When Ni₃Pd [I4/mmm] is calculated with r²SCAN, the field gradient Vzz (Pd) is -0.56 ×10²¹ V/m², the field gradient's asymmetry (Pd) is 0.00, the quadrupole coupling size (Pd) is 8.89 MHz and the highest NQR line (Pd) is 2.67 MHz.